formula, symmetry, case, method, remark, hole mass (harmonic mean over directions) [m_e]
RbCrS2O8, "P-3, trigonal", +1.2% shear strain between [0001] and [1-100], DFT-r2SCAN, doubtful, 7.373
cesium lithium zirconium fluoride (CsLiZrF6), "P312, trigonal", -1.5% biaxial strain in the (0001) plane, vdW-DF-cx, -, 2.507